ordered ZnIn<sub>0.5</sub>Ga<sub>0.5</sub>AlO<sub>4</sub> in C2/m, #12; DFT-PBEsol; enthalpy of mixing ΔH<sub>mix</sub> from the Imma end members ZnInAlO<sub>4</sub> and ZnGaAlO<sub>4</sub> 6.386 meV per atom